formula	case	functional	remark	result
(0001) face of wurtzite-structure ZnO after hydroxylation, carrying 5.6 OH bridges per nm²	surface O atom (bonded to H and 2 Zn; donating an H bond to O; 0.2 Å above the adsorbate-free surface's top heavy atom; one of 2 alike) beside the adsorbed product of the step OH* + MeSO3H → O3SMe* + H2O, surface coverage 0.92 nm⁻²	r2SCAN ΔSCF on r2SCAN+rVV10 geometries	its lab check passed, but had no case like this; the slab has an unscreened polarization field; the product may have lower forms	ΔBE_final(O 1s) vs. substrate peak 1.01 eV
α-quartz SiO2	arsenic at the silicon position paired with a silicon vacancy, charge -3, atom: O with 1 As at 1.61 Å, 1.6 Å from the defect	r2SCAN ΔSCF	such values missed their lab check	final-state term of the O 1s CLS (referenced to the defect-free bulk) -1.04 eV